Simulation summary

According to r2SCAN meta-GGA, Tb3Mn3Ga2Si (P-62m) has a density of states at the Fermi energy of 0.46 per eV per atom.